{"formula": "Ni2GeSi", "sg": "P21/m", "case": "-2.4% uniaxial strain along [100]", "xc": "PBEsol", "mean density of states in a window of roughly ±0.2 eV centred on EF [states/eV per atom]": 0.286, "uniaxial stress σ (positive in tension) [GPa]": -3.714}
{"formula": "CrMnP2", "sg": "Pnnm, #58", "xc": "LDA", "mean density of states in a window of roughly ±0.2 eV centred on EF [states/eV per atom]": 0.688, "spin polarization near the Fermi level [%]": 6.19, "largest local spin magnetic moment μ_spin [μB]": 0.479}
{"formula": "TaCrN2", "sg": "P4/mmm", "xc": "PBEsol", "mean density of states in a window of roughly ±0.2 eV centred on EF [states/eV per atom]": 0.425, "average Fermi velocity [10⁵ m/s]": 6.459, "spin polarization near the Fermi level [%]": 3.66, "largest local spin magnetic moment μ_spin [μB]": 2.263}
{"formula": "Sb", "sg": "Pm-3m, #221", "xc": "r2SCAN+rVV10", "mean density of states in a window of roughly ±0.2 eV centred on EF [states/eV per atom]": 0.448, "average Fermi velocity [10⁵ m/s]": 16.50}